Task: estimate the r2SCAN, averaged at 300 K result for GaInTeO6 (P312, No. 149).
Answer: mean hole effective mass mh* 4.931 mₑ

Task: estimate the r2SCAN result for HoBi2O4I (P4/mmm).
Answer: formation enthalpy -2.10 eV per atom

Q: What does PBEsol, fully quasi-harmonic give for ReScCaH6 (F-43m, No. 216)?
A: The fully quasi-harmonic average linear thermal expansivity at 300 K using the PBEsol functional is 26.5 ppm/K.

Q: What does HSE06 give for KN3 (R-3m, No. 166)?
A: The calculated band gap is 5.51 eV.